crystal; symmetry; case; method; remark; result
silicon dangling bond back-bonded to one oxygen and two germanium atoms near the interface of HfO2/SiO2 on Si0.75Ge0.25(001) biaxially strained to match silicon; -; 0.4 Å into the Si0.75Ge0.25 from interface 4, the lower (001) face of Si0.75Ge0.25 against SiO2, total charge 0, reaction: Si• + HCl → Si-Cl + H; LC-ωPBE; "one path at one site in one model; the released atom ends up bonded, not free; not checked against measurements"; forward barrier 1.15 eV
the reaction Si2H6* → SiH3SiH2* + H* on Si-terminated TaSi2(10-12); -; -; optB88-vdW//rev-vdW-DF2; "the same calculation in rev-vdW-DF2 missed its lab check; an adsorbate has partly split; it probably has a faster way to split; the saddle is mainly another motion than the bond's breaking; further bonds break past the saddle"; activation barrier from the adsorbed reactant 0.18 eV
zinc oxide; -; N–vacancy defect pair (N(O)–V(Zn)), charge -2, spin 1/2, about Cs symmetry, nucleus: O with 4 Zn at 1.95 to 2.03 Å, 3.12 Å from the atom with the most spin, mean of 2 alike; HSE; -; "principal ¹⁷O hyperfine value (smallest in size) -0.60 MHz; principal ¹⁷O hyperfine value (middle in size) -0.78 MHz; principal ¹⁷O hyperfine value (largest in size) -4.81 MHz; core-polarization part of the isotropic ¹⁷O hyperfine coupling 0.80 MHz"
freestanding HfO2 membrane with (111) faces and 5 cation layers, derived from the cubic Fm-3m polymorph; -; at +3% biaxial strain, bare, held to its symmetry; r2SCAN+rVV10; "not checked against measurements; keeps its phase only while its symmetry is held; the k-mesh can miss a band edge"; electron affinity (from the bulk band edge, mean of both faces) 2.69 eV
rutile-structured TiO2 with Ti-site co-substitution of 2 Y and 1 Mo per 8-f.u. supercell; -; Imm2 symmetry, lowest in energy of the configurations tested, relaxed at zero stress, axes as in ideal rutile (a ≤ b); GGA-PBEsol; not checked against measurements; "lattice constant a 4.756 Å; lattice constant b 4.756 Å; lattice constant c 3.163 Å; volume per formula unit 35.65 Å³; largest deviation of a cell angle from 90° 4.9 degrees"
amorphous SiO2 with 4.1 OH per nm²; -; "band of the torsion of OH bonded to Si (the lower in wavenumber of 2 such; 2 modes per cell) at the reacting site after the step O-SiHCl2* + H2O → O-SiHCl(OH)* + HCl (earlier: SiHCl3 binds at O-H and loses Cl as HCl), 1.5 nm² cell"; GGA-PBEsol; "not checked against measurements; one small patch, and a learned potential made the glass; the product may have lower forms; less sure, as it couples to atoms that were held; rough, from few k-points"; infrared intensity (per cell, summed over both in-plane directions) 100 km/mol
the gas-phase dissociation InMe2(iPr)⁻ → InMe2 + iPr⁻; -; -; ωB97M-V//ωB97X-D3(BJ); not checked against measurements; dissociation energy at 0 K 2.90 eV
silicon; -; In–O defect pair (In(Si)–O(i)), charge 0, spin 1/2, about Cs symmetry, nucleus: Si with 3 Si at 2.32 to 2.35 Å and 1 In at 2.53 Å, 3.79 Å from the atom with the most spin; DD-PBE0 on HSE06 geometries; the isotropic part lacks core polarization; "isotropic ²⁹Si hyperfine coupling a -39.0 MHz; axial ²⁹Si hyperfine coupling b (A∥ = a + 2b) -15.1 MHz"
a parallel bilayer of PtS2 on HfS2 sliding from AbC AbC to AbC BcA stacking; -; sites lettered from the bottom, anions in capitals, strained to a common lattice; r2SCAN+rVV10; not checked against measurements; "lattice constant 3.574 Å; biaxial strain of the HfS2 layer -1.47 %; biaxial strain of the PtS2 layer 1.31 %; change in the electrostatic potential step (vacuum above minus below) 68.0 mV; switchable 2D polarization (half the magnitude of the change in the vertical dipole per area) 0.301 pC/m; interlayer binding energy (in AbC AbC stacking) 18.75 meV/Å²"
amorphous ternary oxide containing indium and zinc in a mole ratio of 1 to 1; -; O atom (bonded to 1 In and 3 Zn at 1.90 to 2.17 Å), quenched, defect-free, sample ID 2; r2SCAN with semicore states; "such values missed their lab check; a learned potential made the glass"; quadrupole coupling C_Q of ¹⁷O 4.30 MHz
InP; F-43m; B on In's site at the P core of the Lomer edge dislocation, Burgers vector 1/2⟨110⟩, line along ⟨110⟩, glide plane (001), core structure: 5/7 ring, one defect per 16.7 Å of line; r²SCAN; the crystal between the cell's cores is strongly sheared; "distance from B to its nearest atom (at the core, charge 0) 2.02 Å; Löwdin charge of B (at the core, charge 0) -0.40 e; distance of its best site from the core's centre (charge 0) 4.7 Å; excess Voronoi volume of its best site in the clean core (charge 0) -8.1 %"
bare W(110) surface; -; "reaction Mo(cht)(CO)3 → C10H7MoO3* + H* (by C-H scission; Mo(cht)(CO)3 = tricarbonyl(cycloheptatriene)molybdenum) at a full inhibitor layer of acetylacetone (enol) (bound by Hacac → C5H7O2* + ½ H2; 2.7 per nm²), slab cell with a surface area of 1.48 nm²"; rev-vdW-DF2//r2SCAN+rVV10; not checked against measurements; "transition-state energy (relative to the separated reactants) 2.49 eV; activation barrier (from the adsorbed state) 3.02 eV; shift of the transition-state energy by the inhibitor (inhibited less uninhibited surface, each at its best site) 7.74 eV"
amorphous Si3N4 with 4.3 NH2 and 4.3 NH per 100 Å² of surface; -; "tetrakis(dimethylamido)hafnium adsorbed on a full inhibitor layer of butylamine (bound by BuNH2 → C4H11N*; 1.7 per nm²), less one molecule per cell,, slab cell with a surface area of 1.16 nm²"; rev-vdW-DF2//r2SCAN+rVV10; "not checked against measurements; one patch of a glass that a learned potential made; the slab has a lower form"; molecular adsorption energy (negative if bound) -1.19 eV
amorphous 2:1:1 indium-gallium-zinc oxide; -; O atom (bonded to 1 In and 3 Zn at 2.00 to 2.11 Å), quenched, defect-free, sample ID 3; r²SCAN; "such values missed their lab check; a learned potential made the glass; the sign means little, as η is near 1"; "quadrupole coupling C_Q of ¹⁷O 2.60 MHz; field-gradient asymmetry η 0.96"
neutral Ni atom interacting with a neutral Se atom in vacuum; -; lowest potential curve found, separated-atom asymptote set to zero; scalar-relativistic MP2; not checked against measurements; "interaction energy (1.3 Å apart) 18.95 eV; interaction energy (1.4 Å apart) 10.15 eV; interaction energy (1.5 Å apart) 4.727 eV; interaction energy (1.6 Å apart) 1.678 eV"
HNMe2 adsorbed on bare Ti(0001); -; coverage 0.84 per nm², intact; rev-vdW-DF2; "the same calculation in r2SCAN+rVV10 missed its lab check; the program warned about an electronic state"; adsorption energy (negative if bound) -1.38 eV
H at an interstitial site in amorphous In-Ga-Zn oxide (In:Ga:Zn = 3:2:1 at. ratio); -; averaged across samples; r²SCAN; "a learned potential made the glass; not checked against measurements; the RPA puts such levels lower in energy; some of its traps are shallow in r2SCAN, and may ionise in a larger cell"; transition level below conduction band (+1/-1, between each charge's most stable site) -0.78 eV
the Σ3 (22-1)/(001)[1-10] asymmetric tilt grain boundary in CsCl-type IrAl; -; -; r²SCAN; -; "shortest Al-Al distance 2.65 Å; shortest Al-Ir distance 2.46 Å; shortest Ir-Ir distance 2.72 Å"
CoO(CH2CHCH2)* → CoO* + CH2CHCH2* on Co(0001); -; -; rev-vdW-DF2; -; "Co-C distance in the transition state (breaking bond) 2.92 Å; magnitude of the transition state's imaginary frequency (rigid slab) 158 cm-1; net Bader charge on the adsorbate in the transition state -1.17 e; zero-point correction to the forward barrier -0.08 eV"
encounter complex of Co(CO)2(NO) and HCl en route to the oxidative-addition product CoHCl(CO)2(NO) in the gas phase; -; S = 0; r2SCAN-D4//ωB97X-D3(BJ); "not checked against measurements; spin-contaminated"; enthalpy at 298 K relative to the separated reactants 31.0 kJ/mol
amorphous 2:1:2 indium-gallium-zinc oxide; -; "Zn atom (neighbours O at 1.93, 1.98, 2.01 and 2.04 Å; nearest metal Zn at 3.02 Å; 3.02 Å from the defect) at interstitial H (charge +1; as a hydroxyl; nearest metals Ga at 2.4 Å, In at 2.4 Å, In at 2.7 Å, Zn at 2.8 Å and Zn at 3.0 Å)"; HSE06 ΔSCF on r2SCAN geometries; "not checked against measurements; a learned potential made the glass; without the cell's charged background, about 0.2 eV higher per unit of positive charge"; core-level Zn 2p binding-energy shift (relative to its element's mean in the defect-free film) -0.05 eV
Mn on the Al site at the (112)[1-10] symmetric tilt grain boundary in θ-CuAl2; -; replacing the most tightly squeezed aluminum atom, one solute atom for every 0.83 nm²; r²SCAN; not checked against measurements; segregation energy from a substitutional site in bulk CuAl2 (negative if bound) -0.18 eV
a-Al2O3 with an OH site density of 7.2 sites/nm²; -; "reaction MoCl5 → MoCl4* + Cl* at a full inhibitor layer of HCOOH (bound by HCOOH + OH* → CHO2* + H2O; 4.5 per nm²), less one molecule per cell,, A = 1.11 nm², P = 10 Pa"; transition-state theory on r2SCAN+rVV10; "not checked against measurements; from a constrained structure, not a true saddle; one patch of a glass that a learned potential made; the slab has a lower form; with estimated vibrations"; "log10 of the prefactor of the reaction from the adsorbed state in s⁻¹ (400 °C) 11.3; log10 of the rate constant of the reaction from the adsorbed state in s⁻¹ (400 °C) -4.0"
the gas-phase dissociative electron attachment e⁻ + TaOCl → TaO⁻ + Cl; -; -; B2GP-PLYP-D3(BJ)//ωB97X-D3(BJ); "not checked against measurements; a ground state's spin is unsure; lacks the spin-orbit correction; spin-contaminated"; thermochemical threshold energy at 0 K 3.66 eV
HF/hydroxylated β-Ga2O3(010) (HF coverage 4.4 nm⁻², initial terminal OH 5.8 nm⁻², initial bridging OH 5.8 nm⁻²); -; removal of one surface atom as H2O(g), A = 1.37 nm² per surface cell; RPBE//r2SCAN+rVV10; "not checked against measurements; an upper bound"; removal energy (at the easiest site found, with any ligands taken from the surface) 0.57 eV
OsAl; Pm-3m; -; GGA-PBEsol; not checked against measurements; "ballistic conductance per area (across the (001) plane) 1.27 ×10¹⁵ S/m²; ballistic conductance per area (across the (110) plane) 1.38 ×10¹⁵ S/m²; ballistic conductance per area (across the (111) plane) 1.40 ×10¹⁵ S/m²; ballistic conductance per area (mean over all planes) 1.36 ×10¹⁵ S/m²"
disilicon dinitride oxide; Cmc2_1, #36; Zn replacing Si (Zn(Si)), charge 0, spin 1, about C1 symmetry, nucleus: Si with 1 O at 1.61 Å and 3 N at 1.71 to 1.73 Å, 1.73 Å from the atom with the most spin; r2SCAN on HSE06 geometries; -; net spin on the atom (in its Voronoi cell) -0.006 electrons
Ge vacancy (V_Ge) near the interface of a coherent Si0.5Ge0.5 film on Si(001); -; d_int = 0.7 Å in Si0.5Ge0.5 (interface #1), 1NN shell: 1 Ge, 3 Si; HISS; "one site in one model; a nearby site is lower; a lower state of another sort isn't counted; includes a wider rearrangement of the stack; the same calculation in HSE06 missed its lab check"; "transition level above valence band of Si0.5Ge0.5 (0/-1) 0.51 eV; transition level above valence band of Si0.5Ge0.5 (-1/-2) 0.79 eV"
ZnInGaO4; R3m; Co on In's site, ordered model, neutral, 1e20 defects/cm³, 300 K, relaxation-time approximation; r2SCAN + T-matrix and Boltzmann transport; "this method missed its lab check; the real, disordered material conducts heat much less well"; "phonon frequency (below which 50% of the heat is carried) 1.7 THz; phonon mean free path (below which 50% of the heat is carried) 210 nm"
12.5 cat.% La + 6.25 cat.% Ce co-doped tetragonal Hf0.5Zr0.5O2 (P42/nmc) with compensating O vacancies on 3.12% of O sites; -; cell and ions relaxed to zero stress, single Hf13Zr13La4Ce2O62 SQS cell; r²SCAN; "the same calculation in r2SCAN+rVV10 missed its lab check; the polar phase is strongly distorted; the tetragonal cell is distorted, and is tetragonal only on average"; energy relative to the polar Pca21 phase -9.2 meV per formula unit
NbNiAs; Pnma; r2SCAN structure, axes b < a < c; PBEsol + Boltzmann transport with a constant mean free path; the same calculation in r2SCAN missed its lab check; "ordinary weak-field Hall coefficient at 295 K (negative if electron-like) (field along a) 23.1 ×10⁻¹⁰ m³/C; ordinary weak-field Hall coefficient at 295 K (negative if electron-like) (field along b) 28.5 ×10⁻¹⁰ m³/C; ordinary weak-field Hall coefficient at 295 K (negative if electron-like) (field along c) -12.1 ×10⁻¹⁰ m³/C; ordinary weak-field Hall coefficient at 295 K (negative if electron-like) (averaged over directions) 13.2 ×10⁻¹⁰ m³/C"
Nb2O5 in non-crystalline form; -; one Ar atom, at rest in the lowest-energy site of one cell, centered 2.73 Å from the nearest atom of the pristine glass, shortest contact Ar–O 2.88 Å; r2SCAN+rVV10; a learned potential made the glass; "harmonic wavenumber of the guest with the glass held still (highest mode) 160 cm-1; harmonic wavenumber of the guest with the glass held still (2nd highest mode) 140 cm-1; harmonic wavenumber of the guest with the glass held still (3rd highest mode) 90 cm-1"